Calculated properties

Calculations on a Si dangling bond (backed by two Si and one O) with added O near the interface of HfO2/SiO2 on Si(001) (d = 0.5 Å into Si, interface 4: lower Si(001)/SiO2) with HSE06 (remark: one site in one model; this method missed its lab check) yield an A_iso(17O) of the atom with the highest spin population, q = 0 of -8.6 MHz.
With HSE06, we obtain for Al on Hf's site near the interface of amorphous HfO2 on amorphous SiO2 (0.2 Å into the amorphous HfO2 from interface 2, at a site bonded to 7 O) (remark: one site in one model; this method missed its lab check) an A_iso(17O) of the atom with the highest spin population, q = 0 of -63.2 MHz.